Simulation summary

| Crystal | Symmetry | Theory | Average DOS within approximately ±0.4 eV of the Fermi level [states/eV per atom] |
|---|---|---|---|
| AgGaTe2 | I4/mcm, tetragonal | DFT (LDA) | 0.274 |